Calculated properties

rev-vdW-DF2 run on Hf(CH3O)(CH3)(ads) → Hf(CH3O)(ads) + CH3(ads) on mixed-terminated (Hf/N) HfN(100) finished: Hf–C distance in the transition state, breaking bond = 3.87 Å, abs(ν_imag) at the TS, rigid slab = 206 cm⁻¹, net charge on the adsorbate at the saddle point (Bader partitioning) = -0.62 e, zero-point energy correction to the forward activation energy = -0.01 eV